Computed values

With r2SCAN, we obtain for Y2AgSi (Amm2, orthorhombic) a colour CIELAB (L*) of 75, a colour CIELAB (a*) of -2, a colour CIELAB (b*) of 10 and a colour CIELAB (C*) of 10.
Calculations on ZrBi (P4/nmm, tetragonal) with r2SCAN+rVV10 yield a colour CIELAB (L*) of 78, a colour CIELAB (a*) of -2, a colour CIELAB (b*) of 2 and a colour CIELAB (C*) of 3.
With r2SCAN+rVV10, we obtain for Sr3AgN (Pm-3m, cubic) a colour CIELAB (L*) of 53, a colour CIELAB (a*) of 1, a colour CIELAB (b*) of -10 and a colour CIELAB (C*) of 10.
With r2SCAN, we obtain for Ca3Au4Zn2In2 (P-3m1, trigonal) a colour CIELAB (L*) of 81, a colour CIELAB (a*) of 4, a colour CIELAB (b*) of -1 and a colour CIELAB (C*) of 4.
Calculations on Ca2LaZn2 (Cmcm, orthorhombic) with r2SCAN yield a colour CIELAB (L*) of 83, a colour CIELAB (a*) of -2, a colour CIELAB (b*) of 9 and a colour CIELAB (C*) of 10.
Calculations on NaAmS2 (R-3m, rhombohedral) with r2SCAN yield a colour CIELAB (L*) of 56, a colour CIELAB (a*) of -5, a colour CIELAB (b*) of 4 and a colour CIELAB (C*) of 7.
Calculations on Cu9Au2Zn (P4/mmm) with r2SCAN yield a colour CIELAB (L*) of 86, a colour CIELAB (a*) of 3, a colour CIELAB (b*) of 11 and a colour CIELAB (C*) of 12.
With r2SCAN+rVV10, we obtain for TlPdSe (C2/m) a colour CIELAB (L*) of 76, a colour CIELAB (a*) of 0.00, a colour CIELAB (b*) of 2 and a colour CIELAB (C*) of 2.
With r2SCAN+rVV10, we obtain for GaSbS (Cmc21, orthorhombic) a colour CIELAB (L*) of 74, a colour CIELAB (a*) of 4, a colour CIELAB (b*) of 16 and a colour CIELAB (C*) of 17.
With r2SCAN, we obtain for PdZnInGa (Cm) a colour CIELAB (L*) of 86, a colour CIELAB (a*) of 0.00, a colour CIELAB (b*) of 4 and a colour CIELAB (C*) of 4.
Calculations on Y4SeS3 (Pm-3m, cubic) with r2SCAN yield a colour CIELAB (L*) of 89, a colour CIELAB (a*) of -5, a colour CIELAB (b*) of 36 and a colour CIELAB (C*) of 36.
Calculations on Hf2AuGa2 (P4/mbm, tetragonal) with r2SCAN yield a colour CIELAB (L*) of 75, a colour CIELAB (a*) of 1, a colour CIELAB (b*) of 2 and a colour CIELAB (C*) of 2.